Co3PdNi8 (C2/m)
functional: GGA-PBEsol
DOS within ~0.4 eV of E_F: 1.270 states/eV per atom
spin polarization P close to the Fermi level: -67.81 %
Voigt–Reuss–Hill shear modulus: 112.0 GPa
Young's modulus (Voigt–Reuss–Hill average): 288.9 GPa
highest Γ-point phonon frequency of the simulation cell: 310.3 cm⁻¹
largest local magnetic moment (spin contribution): 1.769 μB

Ga5AlN2Sb4 (P3m1)
functional: GGA-PBEsol
DOS within ~0.4 eV of E_F: 0.165 states/eV per atom

Fe2NiSi (Imm2)
functional: HSE
DOS within ~0.4 eV of E_F: 0.152 states/eV per atom
spin polarization P close to the Fermi level: 60.13 %
largest local magnetic moment (spin contribution): 3.245 μB

Pt8Ni2ZnHg (I4/mmm)
functional: GGA-PBEsol
DOS within ~0.4 eV of E_F: 1.005 states/eV per atom
spin polarization P close to the Fermi level: -19.64 %
Voigt–Reuss–Hill shear modulus: 74.79 GPa
Young's modulus (Voigt–Reuss–Hill average): 203.3 GPa
highest Γ-point phonon frequency of the simulation cell: 247.6 cm⁻¹
largest local magnetic moment (spin contribution): 0.789 μB

V2Ni3Pd (Pmm2)
functional: GGA-PBEsol
DOS within ~0.4 eV of E_F: 0.857 states/eV per atom
Voigt–Reuss–Hill shear modulus: 90.14 GPa
Young's modulus (Voigt–Reuss–Hill average): 239.3 GPa
highest Γ-point phonon frequency of the simulation cell: 280.6 cm⁻¹
Voigt-Reuss-Hill Poisson ratio ν_VRH: 0.328
v_L (polycrystal): 6.234 km/s

KZrTe2 (R3m)
functional: r²SCAN+SOC
DOS within ~0.4 eV of E_F: 0.535 states/eV per atom

Y6Zn2Al3In (I4mm)
functional: DFT-LDA
DOS within ~0.4 eV of E_F: 0.608 states/eV per atom

Ca2Mg2Au4AlGa (C222)
functional: MS1
DOS within ~0.4 eV of E_F: 0.440 states/eV per atom
alloy formation enthalpy from the I-4m2 parent compounds CaMgAu2Al and CaMgAu2Ga: -0.270 meV atom⁻¹

HfFe5 (P2/m)
functional: r²SCAN
DOS within ~0.4 eV of E_F: 0.748 states/eV per atom
spin polarization P close to the Fermi level: -48.76 %
highest Γ-point phonon frequency of the simulation cell: 279.3 cm⁻¹
largest local magnetic moment (spin contribution): 2.737 μB

ZrVCo (Imma)
functional: TPSS
DOS within ~0.4 eV of E_F: 1.116 states/eV per atom

1T-tantalum ditelluride (P-3m1)
functional: r²SCAN+D3(BJ)
DOS within ~0.4 eV of E_F: 0.531 states/eV per atom
highest Γ-point phonon frequency of the simulation cell: 220.1 cm⁻¹

ZrTa2C (C2/m)
functional: HSE
DOS within ~0.4 eV of E_F: 0.402 states/eV per atom